Simulation summary

## GaN in P63mc, ordered alloy with Al on 1 of 4 Ga sites, wurtzite structure, neutral Ga3AlN4 cell of symmetry P3m1, Al fills whole (0001) planes, in tension along [0001], other stresses relaxed
r2SCAN meta-GGA results
shortest Ga-N distance (among the unstrained crystal's neighbours, at the highest stress): 1.95 Å
longest Ga-N distance (among the unstrained crystal's neighbours, at the highest stress): 2.27 Å
shortest Al-N distance (among the unstrained crystal's neighbours, at the highest stress): 1.91 Å
longest Al-N distance (among the unstrained crystal's neighbours, at the highest stress): 2.14 Å